Computed values

1. beta-indium monoselenide, sheet, 1-layer slab: PBE+D4 energy of cleavage 0.31 J/m²